At the r2SCAN+rVV10 level, the reaction O-H* + Hf(NEtMe)4 → O-Hf(NEtMe)3* + HNEtMe (first ligand exchange) on hydroxylated m-HfO2(-111) (2.3 terminal OH nm⁻², 2.3 bridging OH nm⁻²) (1.31 nm² simulation cell) shows a d(H–N) at the TS (bond formed) of 1.45 angstrom, a d(Hf–O) at the TS (bond formed) of 2.18 angstrom, a R(O-H) in the transition-state geometry, bond broken of 1.09 angstrom, a R(Hf-N) in the transition-state geometry, bond broken of 2.26 angstrom and a lower-bound estimate of the transition structure's imaginary frequency of 398 1/cm.
According to r2SCAN-D4/SMD//B3LYP-D4, the aqueous cleavage of the Al-O bond of Al(OH)2(H2O)-OAl(OH)2(H2O) (a cluster model of Al2O3) by NH3 (3 further explicit waters, etchant at 1 mol/L, a path on which the metal first binds the new group) (remark: this method missed its lab check; includes the metal's uptake of water; the metal may hold too few waters; forms with a further bridge, which can be much lower, were left out) has a ΔG of the reactant complex vs. separated reactants (25 °C) of -36.1 kJ/mol, a Gibbs energy of activation Δ‡G for TS1 measured from the isolated reactants (formation of the Al-N bond, 25 °C) of 5.6 kJ/mol, an intermediate free energy referenced to the free reactants (bond not yet broken, entering group other than water bonded to the metal, 25 °C) of -23.3 kJ/mol, a free energy of the second transition state (Al–O bond breaking) relative to the isolated reactants at 25 °C of 14.0 kJ/mol and a ΔG of the product complex vs. separated reactants (25 °C) of -0.1 kJ/mol.
At the LAK on r2SCAN geometries level, an In atom (bonded to 6 O; to 5 O without the defect; 2.66 Å from the defect) at interstitial H (charge -1; as a hydroxyl; nearest metals Zn at 2.6 Å, In at 2.7 Å, In at 2.8 Å, In at 3.0 Å and Ga at 3.2 Å) in amorphous In-Ga-Zn oxide (In:Ga:Zn = 2:2:1) (remark: such values missed their lab check, which had only other elements; a learned potential made the glass; metals trap two of the electrons, and in HSE06 such forms are almost never as stable as charge +1; includes a lasting rearrangement of the glass) shows a ¹¹⁵In NMR quadrupolar coupling parameter C_Q of -158 MHz.
At the DFT (LDA) level, layered hexagonal (held flat) GaN with B on 12.5% of the cation sites (stress-free, one quasi-random Ga42B6N48 cell) (remark: not checked against measurements) shows a total energy relative to the wurtzite structure of 428.2 meV per formula unit.
According to r2SCAN + T-matrix and Boltzmann transport, an interstitial W atom (W_i) in 4H-SiC (4H polytype, neutral, 1e20 defects/cm³, 300 K, relaxation-time approximation) (remark: this method missed its lab check) has a phonon frequency f_50 at 50% of the accumulated κ_ph of 2.1 THz and a MFP below which phonons contribute 50% of the lattice thermal conductivity of 1100 nm.
At the DFT-r2SCAN level, the fcc Ir(111) / 1 atomic plane of bcc Ta(110) / fcc Ir(111) junction (films in order from the bottom, supercell of 6/5/6 surface cells, strained ≤ 0.9% to match, close-packed rows of each film at 19° then 19° to those of the film below, no misorientation between the two leads) (remark: an idealized interface) shows a plane-to-plane distance from the lowest tantalum layer to the iridium layer directly beneath it of 2.28 angstrom and a smallest nearest-neighbour Ir–Ta separation between the lower iridium crystal and the tantalum of 2.54 angstrom.
According to r2SCAN+rVV10, monoclinic P21/c ZrO2 with 6.25% cation-site Sm doping and 1.56% of O sites vacant for charge compensation (relaxed lattice parameters and positions (zero stress), one Zr30Sm2O63 SQS, no configurational averaging) has a density of 5.876 g/cm3 and an effective polar-mode frequency of 342 1/cm.
At the r2SCAN-D4//ωB97X-D3(BJ) level, the dissociative (e,2e) ionization of gas-phase W(CO)4 to CO⁺ and neutral W(CO)3 (remark: not checked against measurements) shows a thermodynamic threshold energy at 0 K of 15.95 eV.
At the DFT-r2SCAN level, (Mg, Ta)-codoped w-GaN with Mg on 16.7% and Ta on 8.33% of cation sites (unstressed single-domain crystal, disorder represented by a single Ga36Mg8Ta4N48 quasirandom cell) (remark: the same calculation in r2SCAN+rVV10 missed its lab check) shows a d33 of 4.4 pm/V, a d31 of -1.9 pm/V, a d15 of -2.9 pm/V and an effective piezoelectric coefficient d33,f of a clamped film along c of 3.19 pm/V.
According to a mean-field microkinetic model on optB88-vdW//rev-vdW-DF2 (worse than guessing on published processes), thermal ALD, film: MoSi2, starting surface: tetragonal MoSi2(112), Si-terminated, pulse sequence: MoCl5, SiH4, H2 (doses: 10 Pa for 2 s then 100 Pa for 10 s then 100 Pa for 10 s, with 5 s purges) (remark: this model missed its lab check; some by-products' volatility is assumed; saturation is unsure, as dense layers rebuild the surface; etching; that may be false, as this functional puts deposition too far uphill; the amount may depend on the film's assumed reach) has a net growth per cycle (GPC) of Mo at 200 °C of -2.5 atoms/nm², a net growth per cycle (GPC) of Si at 200 °C of -5.0 atoms/nm², a net growth per cycle (GPC) of Mo at 300 °C of -5.0 atoms/nm², a net growth per cycle (GPC) of Si at 300 °C of -10 atoms/nm², a net growth per cycle (GPC) of Mo at 400 °C of -5.0 atoms/nm² and a net growth per cycle (GPC) of Si at 400 °C of -10 atoms/nm².
According to scalar-relativistic r2SCAN, a free pair of neutral phosphorus and xenon atoms (Φ = V/V_C, with V_C the bare-nucleus Coulomb repulsion, lowest electronic state found) (remark: not checked against measurements) has a screening function of the repulsive pair potential at 2 Å of 0.000671, a screening function of the repulsive pair potential at 2.2 Å of 0.000414, a screening function of the repulsive pair potential at 2.4 Å of 0.000322, a screening function of the repulsive pair potential at 2.6 Å of 0.000262, a screening function of the repulsive pair potential at 2.8 Å of 0.000157 and a screening function of the repulsive pair potential at 3 Å of 9.14e-05.
At the DFT-PBEsol level, the aluminum oxide Al2O3 (R-3c) (corundum structure, uniaxial tension along [2-1-10], all other stress components relaxed) shows a Cauchy stress at 1% tensile strain of 3.94 GPa, a Cauchy stress at 2.5% tensile strain of 9.72 GPa, a Cauchy stress at 5% tensile strain of 18.6 GPa, a Cauchy stress at 7.5% tensile strain of 26.5 GPa, a Cauchy stress at 10% tensile strain of 32.6 GPa and a Cauchy stress at 12.5% tensile strain of 37.0 GPa.
At the r2SCAN+rVV10 level, a 5-atom Ni cluster on a free monolayer of MoS2, with one top S in 16 missing (lowest form found, unreacted with the surface) (remark: this method missed its lab check; each separated part has a vacancy of its own; rests on an intact structure that is metastable against reacting with the surface) shows an E_b/n relative to isolated adatoms (positive = attractive) of -0.55 eV, a ΔE for detaching one adatom to infinite separation on the surface of -0.78 eV and a fragmentation energy into adsorbed clusters of 3 and 2 atoms of -0.59 eV.
At the rev-vdW-DF2 level, the elementary step SiF2I* → SiFI* + F* at the Co/Si-terminated (100) surface of CoSi (remark: not checked against measurements) shows a reaction energy E_rxn, non-interacting separate adsorbates of 0.50 eV.
According to ωB97M(2) with measured sublimation enthalpies, the reaction Rh(hfac)(CO)2(g) + 3 HCOOH(g) → Rh(s) + 10 CO(g) + 1/2 H2(g) + 6 HF(g) (hfac: hexafluoroacetylacetonate) (remark: the same calculation in ωB97M-V missed its lab check) has a ΔH_r at 298 K of 3.11 eV.
According to r2SCAN ΔSCF, a Ta atom (bonded to 5 C at 2.05 to 2.31 Å; in the electrode's outer plane) in a stack of m-HfO2(001) between two TaC(001) contacts (remark: atoms' shifts narrowly missed their lab check; one small model of the interface) has a Ta 4f binding-energy shift from gaseous TaF5 (Fermi-level reference for the solid, vacuum-level reference for the gas) of -12.21 eV and a Ta 4f chemical shift from the mean binding energy in the electrode interior of -0.23 eV.
According to ωB97M-V//ωB97X-D3(BJ), dissociative electron ionisation of an isolated MoF2Cl4 molecule into MoF2Cl3⁺, atomic chlorine and 2 outgoing electrons (remark: not checked against measurements) has a thermodynamic threshold energy at 0 K of 10.72 eV.
According to HISS, amorphous In-Zn-O (In:Zn = 5:1) containing one interstitial O2 molecule (averaged over sites bordering voids, Fermi level at the bottom of the conduction band, O2 gas as reference) (remark: a learned potential made the glass; not checked against measurements, and a related check on crystals missed; without dispersion) has a charged-state formation energy (q = 0) of 1.02 eV, a charged-state formation energy (q = -1) of 0.08 eV and a charged-state formation energy (q = -2) of -0.23 eV.
According to DFT-r2SCAN, the 11 O atoms (those within 4 Å of the defect) at interstitial H (charge -1; as H on metal; nearest metals Zn at 1.6 Å, Ga at 1.7 Å, Zn at 3.0 Å, Zn at 3.2 Å and Ga at 3.3 Å) in a-InGaZnO4 (remark: not checked against measurements; a learned potential made the glass; usually not the lowest form at this charge; without the cell's charged background, about 0.2 eV higher per unit of positive charge) has an average initial-state O 1s core-level binding energy shift relative to the same atoms in the defect-free structure of -0.12 eV.
At the harmonic transition-state theory on r2SCAN+rVV10//rev-vdW-DF2 level, CO* → C* + O* on Co/Si-terminated CoSi2(110) (remark: the same calculation in rev-vdW-DF2 missed its lab check on barriers; a much lower path may exist) shows a log10(k_1/s⁻¹), forward step, T = 200 °C of -10.3, a log10(k_1/s⁻¹), forward step, T = 300 °C of -6.5, a log10(k_1/s⁻¹), forward step, T = 400 °C of -3.8, a lg(k_rev/s⁻¹) at 300 °C, site-normalised, unit coverages of -8.5 and a log10 of the probability of reaction per surface impingement from the gas at 300 °C of -6.6.
At the DFT-HSE06 level, Y on Si's site in β-Si3N4 (P63/m) (charge 0, spin 1/2, about Cs symmetry, nucleus: Y with 5 N at 2.08 to 2.84 Å, part of the defect, 2.17 Å from the atom with the most spin) (remark: the isotropic part lacks core polarization) shows a ⁸⁹Y hyperfine A-tensor eigenvalue of smallest magnitude of 3.66 MHz, a ⁸⁹Y HFC principal value (middle in magnitude) of 9.53 MHz and a largest-magnitude principal value of the ⁸⁹Y hyperfine tensor of 9.66 MHz.
According to binary-encounter-Bethe (BEB) theory on Hartree-Fock orbitals with an ωB97M-V threshold, gaseous CoCp(PH3) (name: (cyclopentadienyl)(phosphine)cobalt) (remark: not checked against measurements; Hartree-Fock's electronic state may differ from DFT's) has a peak electron-impact total ionization cross section (TICS) of 18.6 Å² and an electron energy at the peak of the ionisation cross section of 78 eV.
According to rev-vdW-DF2, the cyclo[C(CHCH3)CHCHCHCH](a) → cyclo[C(CHCH3)CCHCHCH](a) + H(a) step on a NiSi2(111) slab with Si termination (remark: this method missed its lab check) has a barrier height from the adsorbed reactant to the transition state of 1.65 eV and a saddle-point energy with respect to the gaseous reactant of -0.56 eV.
At the DFT (LDA) level, layered hexagonal (held flat) GaN with compensating vacancies on 2.08% of the cation sites and compensating vacancies on 2.08% of the N sites (no applied stress or strain, modeled with a Ga47N47 cell) shows a lattice constant a of 3.287 angstrom and a c-axis length of 4.652 angstrom.